{"compound": "amorphous ternary oxide containing indium and zinc in a mole ratio of 5 to 1", "system": "In atom (bonded to 5 O; 3.23 Å from the defect) at two interstitial H from a split H2 (charge 0; as one H on metal and a hydroxyl; the metals nearest to either H are In at 1.8 Å, Zn at 2.3 Å, In at 2.6 Å, In at 2.8 Å and In at 3.2 Å)", "method": "LAK on r²SCAN geometries", "remark": "such values missed their lab check, which had only other elements; a learned potential made the glass", "quadrupole coupling C_Q of ¹¹⁵In [MHz]": 208}
{"compound": "wurtzite AlN with 4.17% B and 4.17% La on the cation sublattice", "system": "stress-free, one Al44B2La2N48 SQS, homogeneous ferroelectric reversal along the path through the layered-hexagonal nonpolar reference", "method": "GGA-PBEsol", "remark": "the same calculation in r2SCAN+rVV10 missed its lab check; real films switch at far lower fields", "intrinsic coercive field from the path's steepest slope (forward) [MV/cm]": 31.0, "intrinsic coercive field from the path's steepest slope (backward) [MV/cm]": 33.0}
{"compound": "single O2 molecule in an interstitial position in amorphous 1:2 In-Zn oxide", "system": "at a site beside a void where it rests at charge 0 as a triplet O2 molecule, with O bonded to Zn at 2.25 Å, Zn at 2.41 Å, and O bonded to no metal, Fermi level at the conduction band minimum, against O2 gas", "method": "r²SCAN", "remark": "a learned potential made the glass; not checked against measurements, and a related check on crystals missed; without dispersion; one site in one model; includes a lasting rearrangement of the glass", "formation energy (charge -1) [eV]": 0.55}
{"compound": "Mo3Si", "space_group": "Pm-3n", "system": "free-standing 0.74 nm thick (111) film, 11 atomic layers, both faces Si-terminated, 300 K, current along [10-1]", "method": "PBEsol on rescaled r²SCAN geometries", "remark": "not checked against measurements", "ballistic conductance per width (Fermi level shifted by -0.2 eV) [G₀/nm]": 3.81, "ballistic conductance per width (Fermi level shifted by -0.1 eV) [G₀/nm]": 2.96, "ballistic conductance per width (Fermi level shifted by +0.1 eV) [G₀/nm]": 2.10, "ballistic conductance per width (Fermi level shifted by +0.2 eV) [G₀/nm]": 2.08}
{"compound": "Ga1 N1", "system": "boron incorporated on the gallium sublattice adjacent to magnesium incorporated on the gallium sublattice (BGa–MgGa), charge 0, spin 1/2, about C1 symmetry, nucleus: Mg with 4 N at 2.03 to 2.13 Å, part of the defect, 3.81 Å from the atom with the most spin", "method": "PBEsol on HSE06 geometries", "remark": "the isotropic part lacks core polarization", "isotropic ²⁵Mg hyperfine coupling a [MHz]": 0.23, "axial ²⁵Mg hyperfine coupling b (A∥ = a + 2b) [MHz]": -0.07}
{"compound": "CH3CCHC(CH2)O* → CH3CCHCCH2* + O* step on the (101) face of Al/Cu-terminated θ-CuAl2", "method": "optB88-vdW//rev-vdW-DF2", "remark": "the same calculation in rev-vdW-DF2 missed its lab check", "activation barrier from the adsorbed reactant [eV]": 0.35}
{"compound": "N1 Ti1", "space_group": "Fm-3m", "system": "decohesion at a (100) layer of silicon atoms substituting for titanium, 1 Si per 4 primitive 2D cells (2.79 nm⁻²), neutral cell, 2.12 Å interlayer gap at the cut, mixed Ti/N termination on both sides, unseparated crystal containing Si", "method": "r²SCAN", "Bader charge of Si [e]": 2.99, "shortest Si-N distance [Å]": 1.922, "expansion normal to the sheet [Å]": -0.03}
{"compound": "the aqueous cleavage of the Si-N bond of Si(OSiH3)3-NHSiH3 (a cluster model of silicon oxynitride) by water (helped by NH3)", "system": "3 further explicit waters, etchant at 1 mol/L, associative path", "method": "ωB97M-V/SMD//B3LYP-D4", "remark": "this method missed its lab check", "Gibbs energy of the reactant complex relative to the separated reactants (25 °C) [kJ/mol]": 32.8, "Gibbs energy of the first transition state relative to the separated reactants (Si-O forms, 25 °C) [kJ/mol]": 52.5, "Gibbs energy of the first intermediate relative to the separated reactants (adduct, 25 °C) [kJ/mol]": 50.4, "Gibbs energy of the second intermediate relative to the separated reactants (adduct, 25 °C) [kJ/mol]": 30.8, "Gibbs energy of the third transition state relative to the separated reactants (H transfer, 25 °C) [kJ/mol]": 61.1, "Gibbs energy of the third intermediate relative to the separated reactants (adduct, 25 °C) [kJ/mol]": 26.2}
{"compound": "(101) surface of α-cristobalite SiO2 with 4.9 Q³ silanols per nm²", "system": "reaction O-H* + ScCp3 → O-Sc(C5H5)2* + CpH (first ligand exchange), 1.63 nm² surface cell", "method": "r²SCAN+rVV10", "remark": "not checked against measurements", "reaction energy (from the separated reactants to the separated products) [eV]": -1.08, "reaction energy (from the separated reactants to the separated products, at the best site found) [eV]": -1.30, "reaction energy (from the separated reactants to the adsorbed products, before desorption) [eV]": -1.66, "desorption energy of the gaseous product [eV]": 0.58}
{"compound": "(2×1)-reconstructed diamond(100), dimer atoms each terminated by one H", "system": "etch step (*C)2(*CH)CH + H2O(g) → (*C)2CH(OH) + *CH2 (H2O breaking the C-C dimer bond), 1.01 nm² supercell", "method": "r²SCAN+rVV10", "change in the cell's outward dipole (with the products adsorbed, from the surface before the step) [e Å]": 0.01}
{"compound": "metal-insulator-metal stack (amorphous SiO2, TaN(001) electrodes, O excess of 4.0 atoms/nm²)", "system": "Si atom (bonded to 3 O at 1.63 to 1.65 Å and 1 N at 1.69 Å; bonded to the added N; 2.9 Å into the amorphous SiO2 from the electrode's outer plane) at interstitial N (2.0 Å into the amorphous SiO2 from the electrode's outer plane) in a stack", "method": "r²SCAN", "remark": "one small model of the interface; atoms move off their sites", "Bader charge of Si (ground state) [e]": 3.31, "gain of electrons on the atom with a core hole (in the bands within about 1 eV of the Fermi level)": 0.00}
{"compound": "amorphous In-Ga oxide (In:Ga = 1:1)", "system": "O atom (bonded to 3 In and 1 Ga; 3.72 Å from the defect) at interstitial H (charge -1; as a hydroxyl; nearest metals Ga at 2.3 Å, Ga at 2.6 Å, In at 2.6 Å, In at 2.9 Å and Ga at 3.1 Å)", "method": "LAK on r²SCAN geometries", "remark": "such values missed their lab check; a learned potential made the glass; metals trap two of the electrons, and in HSE06 such forms are almost never as stable as charge +1; includes a lasting rearrangement of the glass", "quadrupole coupling C_Q of ¹⁷O [MHz]": 1.98}
{"compound": "gas-phase abstraction SiH(N(CH3)2)3 + O → SiH(N(CH2)(CH3))(N(CH3)2)2 + OH", "method": "ωB97X-D3(BJ)", "C-H distance (reacting bond in the first reactant) [Å]": 1.10, "C-H Mayer bond order (reacting bond in the first reactant)": 0.95, "Hirshfeld charge on the C at the reaction site in the first reactant [e]": -0.06}
{"compound": "ZnTe", "space_group": "F-43m", "system": "Sn on Zn's site, net spin 1 μB at charge +1 and 0 μB at charge 0", "method": "HISS", "mass-weighted displacement ΔQ between the charge states (+1/0) [amu^½ Å]": 3.40, "largest displacement of an atom between the charge states (+1/0) [Å]": 0.14}
{"compound": "gas-phase abstraction Rh(C2H4)2(acac) + Cl → Rh(CH3C(O)CHC(CH2)O)(C2H4)2 + HCl", "system": "acac: acetylacetonate", "method": "PW6B95-D3(BJ)//ωB97X-D3(BJ)", "remark": "the same calculation in ωB97M-V missed its lab check on activation energies; a lower saddle may exist", "activation enthalpy at 298 K (from separated reactants, doublet path) [kJ/mol]": -28.3}
{"compound": "single interstitial Ca atom in a-Ga2O3", "system": "in charge state +2, mean value across supercells", "method": "DD-PBE0 on r²SCAN geometries", "remark": "not checked against measurements; a learned potential made the glass; a lower path may be missing", "barrier to migrate 10 Å from its lowest site [eV]": 3.36}
{"compound": "Y–O bond cleavage in Y(OH)F(H2O)-OY(OH)2(H2O) (a cluster model of Y2O3) by HF2⁻ in aqueous solution", "system": "3 added explicit waters, c(etchant) = 1 mol/L, via initial addition of the new group to the metal", "method": "LC-ωPBE-D3(BJ)/SMD//B3LYP-D4", "remark": "this method missed its lab check; the metal has fewer neighbors than in many solids, so may react far more easily than its film; the metal may hold too few waters; ωB97M-V's barriers on metals are below measured ones; forms with a further bridge, which can be much lower, were left out", "Gibbs energy barrier at 25 °C (largest rise from the reactants or any minimum reached first) [kJ/mol]": 47.4, "log10 of the Eyring rate per bond in s⁻¹ (25 °C, 1 mol/L of etchant)": 4.5}
{"compound": "Al1 N1", "system": "calcium incorporated on the aluminum sublattice adjacent to zirconium incorporated on the aluminum sublattice (CaAl–ZrAl), charge +1, spin 1/2, about C1 symmetry, nucleus: Zr with 4 N at 1.99 to 2.07 Å, part of the defect, 4.73 Å from the atom with the most spin", "method": "DD-PBE0 on HSE06 geometries", "quadrupole coupling eQVzz/h of ⁹¹Zr [MHz]": -25.6, "net spin on the atom (in its Voronoi cell) [electrons]": 0.000}
{"compound": "reaction Co(iPr-amd)2* → Co(iPr-amd)* + iPr-amd* on Co/Si-terminated CoSi(100) precovered with 1.9 N(CH3)2 per nm²", "system": "1.56 nm² cell, iPr-amd: N,N'-diisopropylacetamidinate", "method": "harmonic transition-state theory on RPBE//rev-vdW-DF2", "remark": "close to its periodic image, so may depend on the cell's size; the barrier may be far too high, as the path may not begin at the reactant's lowest pose; the surface itself rearranges; the layer rearranges into a higher form than its reference, and a lower one may exist; only an estimate, as no saddle converged; may be too fast, as any rise to the separated fragments isn't counted; may be bound too weakly, as this method favours another spin; the reactant is unbound in this method, so this means little", "log10 of the forward rate constant in s⁻¹ (200 °C)": -13.1, "log10 of the forward rate constant in s⁻¹ (300 °C)": -8.5, "log10 of the forward rate constant in s⁻¹ (400 °C)": -5.3}
{"compound": "reaction Ni(CO)4* → Ni(CO)3* + CO* on Ni-terminated δ-Ni2Si(100) (axes b < a < c) precovered with 2.9 N(CH3)2 per nm²", "system": "1.05 nm² surface supercell", "method": "r²SCAN+rVV10//rev-vdW-DF2", "remark": "the same calculation in rev-vdW-DF2 missed its lab check on clean surfaces' barriers; may include the slab's own magnetism; the layer rearranges into a higher form than its reference, and a lower one may exist; the saddle is mainly another motion than the bond's breaking", "energy of the transition state relative to the gas-phase reactant [eV]": -2.10}
{"compound": "amorphous ternary oxide containing indium and zinc in a mole ratio of 1 to 5", "system": "O atom (bonded to 4 Zn; 3.21 Å from the defect) at interstitial H (charge +1; as a hydroxyl; nearest metals Zn at 2.2 Å, Zn at 2.3 Å, Zn at 2.4 Å, Zn at 2.5 Å and Zn at 2.6 Å)", "method": "LAK on r²SCAN geometries", "remark": "such values missed their lab check; a learned potential made the glass", "quadrupole coupling C_Q of ¹⁷O [MHz]": 3.67}
{"compound": "HF2⁻ attack on Si(SiH3)3–Cl (molecular model of silicon after a halogen etch) in water with rupture of the Si–Cl bond", "system": "4 additional explicit H₂O, etchant at 1 mol L⁻¹, associative reaction path", "method": "ωB97M-V/SMD//B3LYP-D4", "remark": "this method missed its lab check", "Gibbs energy of the reactant complex relative to the separated reactants (25 °C) [kJ/mol]": 15.2, "Gibbs energy of the intermediate relative to the separated reactants (adduct, 25 °C) [kJ/mol]": -14.4, "Gibbs energy of the product complex relative to the separated reactants (25 °C) [kJ/mol]": -24.5}
{"compound": "K1 O3 Ta1", "space_group": "Pm-3m", "system": "cubic perovskite (Pm-3m)", "method": "GGA-PBEsol", "lattice constant a [Å]": 3.987, "lab value": "a = 3.989 Å (perovskite, cubic or pseudocubic cell)"}
{"compound": "a shorted capacitor of polar (Pca21) ZrO2 (001) between O-ended RuO2(100) electrodes", "system": "8 cation planes thick, rutile RuO2 strained to fit the film, abrupt single-domain model, polarization counted from cubic fluorite, polarized from bottom to top, with one O moved from the film's outermost layer into the electrode at the bottom interface, one per 80 Å², neutral cell", "method": "spin-polarized r²SCAN+rVV10 on geometries relaxed without spin", "remark": "the same calculation in r2SCAN+rVV10 missed its lab check; an electrode reconstructed; an energy is sensitive to spin; includes a change in the film far from the defect; the film's middle turned into the tetragonal phase", "energy to move that O into the electrode [eV]": 5.12}
{"compound": "otherwise H-saturated Ge(001)(2×1)", "system": "reaction SiHCl3(g) → SiHCl2* + Cl* (dissociative adsorption; SiHCl2 goes to the Ge atom and Cl to the Sn atom) at neighbouring atoms of two dimers in one row (bare Ge and bare Sn), surface cell area 2.56 nm²", "method": "r²SCAN+rVV10", "length of the new Si-Ge bond in the product [Å]": 2.37, "length of the new Cl-Sn bond in the product [Å]": 2.37}
{"compound": "amorphous Ga-Zn oxide (Ga:Zn = 2:1)", "system": "O atom (bonded to 2 Ga and 1 Zn; 3.79 Å from the defect) at interstitial H (charge -1; as a hydroxyl; nearest metals Ga at 2.4 Å, Ga at 2.6 Å, Ga at 2.9 Å, Zn at 3.0 Å and Ga at 3.1 Å)", "method": "HSE06 on r²SCAN geometries", "remark": "such values missed their lab check; a learned potential made the glass; metals trap two of the electrons", "quadrupole coupling C_Q of ¹⁷O [MHz]": 5.42}
{"compound": "H substituted for one N atom 4.8 Å below the N-terminated ε-TaN(10-11) surface", "method": "rev-vdW-DF2", "remark": "this method missed its lab check on pure metals", "substitution energy (H taken from gaseous ½ H2, N returned to gaseous NH3 minus 3/2 H2) [eV]": 3.00}
{"compound": "first transition state in the aqueous cleavage of the Si-O bond of Si(OH)3-OGe(OH)3 (a cluster model of SiGe's oxide) by F⁻ with NH4⁺", "system": "3 further explicit waters, etchant at 1 mol/L, its parts already together, associative path; at this point: Si-F forms", "method": "ωB97M-V/SMD//B3LYP-D4", "Si-O Wiberg bond order (bond to the leaving group)": 0.70, "intrinsic atomic orbital charge on the central Si [e]": 1.90, "intrinsic atomic orbital charge on the leaving O [e]": -0.98, "Si-F Wiberg bond order (forming bond)": 0.23}
{"compound": "β-ZrF4(100)", "system": "ligand transfer F* + SiCl3(CH3) → Cl* + SiFCl2(CH3), which hands Cl to a top Zr atom (originally bonded to 6 F), 1.54 nm² cell", "method": "transition-state theory on rev-vdW-DF2//r²SCAN+rVV10", "remark": "r2SCAN+rVV10 missed its lab check on barriers", "log10 of the rate of crossing the barrier in s⁻¹ (from the gas at 1 Torr, per free site, 150 °C)": -4.9, "log10 of the rate of crossing the barrier in s⁻¹ (from the gas at 1 Torr, per free site, 250 °C)": -4.0, "log10 of the rate of crossing the barrier in s⁻¹ (from the gas at 1 Torr, per free site, 350 °C)": -3.4, "log10 of the rate constant of crossing the barrier in s⁻¹ (from the adsorbed state, 150 °C)": 2.1, "log10 of the rate constant of crossing the barrier in s⁻¹ (from the adsorbed state, 250 °C)": 4.0, "log10 of the rate constant of crossing the barrier in s⁻¹ (from the adsorbed state, 350 °C)": 5.2}
{"compound": "a shorted capacitor of polar (Pca21) Hf0.5Zr0.5O2 (001) between W(110) electrodes", "system": "8 cation planes thick, ordered alloy, bcc W strained to fit the film, abrupt single-domain model, polarization counted from cubic fluorite, polarized from bottom to top, with one added O atom between cation planes 5 and 6 from the bottom, one per 79 Å², neutral cell, planes counted from the interface that the polarization points away from", "method": "r²SCAN+rVV10", "remark": "not checked against measurements", "defect-induced band shift relative to the Fermi level in cation plane 1 [eV]": 0.08, "defect-induced band shift relative to the Fermi level in cation plane 2 [eV]": 0.20, "defect-induced band shift relative to the Fermi level in cation plane 3 [eV]": 0.29, "defect-induced band shift relative to the Fermi level in cation plane 4 [eV]": 0.35, "defect-induced band shift relative to the Fermi level in cation plane 5 [eV]": 0.42, "defect-induced band shift relative to the Fermi level in cation plane 6 [eV]": 0.36}
{"compound": "amorphous Ga-Zn oxide (Ga:Zn = 1:1)", "system": "O atom (bonded to 2 Ga and 1 Zn; 2.98 Å from the defect) at interstitial H (charge -1; as a hydroxyl; nearest metals Zn at 2.2 Å, Ga at 2.5 Å, Zn at 2.5 Å, Zn at 2.7 Å and Ga at 3.0 Å)", "method": "HSE06 on r²SCAN geometries", "remark": "such values missed their lab check; a learned potential made the glass; metals trap two of the electrons", "quadrupole coupling C_Q of ¹⁷O [MHz]": -5.12}
{"compound": "amorphous ternary oxide containing gallium and zinc in a mole ratio of 5 to 1", "system": "Zn atom (bonded to 4 O; 3.41 Å from the defect) at interstitial H (charge -1; as H on metal; nearest metals Ga at 1.6 Å, Ga at 1.7 Å, Ga at 2.8 Å, Ga at 3.0 Å and Ga at 3.1 Å)", "method": "r²SCAN", "remark": "such values missed their lab check; a learned potential made the glass; usually not the lowest form at this charge", "quadrupole coupling C_Q of ⁶⁷Zn [MHz]": 13.8, "field-gradient asymmetry η": 0.68}